Calculated properties

## LaSb in F-43m
SCAN+rVV10 results
energy relative to the Pm-3m structure: 311.1 meV/atom